1. ordered Sn0.1875Ge0.4375Si0.375 (R3m): vdW-DF2 calculated energy gap between occupied and unoccupied states 0.000 eV
2. tetragonal Zn3P2, Sb_P (site 1 of 3), 1 in 16: GGA-PBEsol calculated energy gap between occupied and unoccupied states 0.114 eV
3. InGa2As3 (C222_1), Pb_In, 1 in 4: HSE calculated energy gap between occupied and unoccupied states 0.000 eV
4. In4Ga3As6Sb (R3m), neutral Sb_In (site 4 of 4), 42-atom cell: HSE calculated energy gap between occupied and unoccupied states 0.000 eV, net magnetic moment of the simulation cell (spin only) 0.000 Bohr magnetons, maximum site-projected spin moment 0.000 Bohr magnetons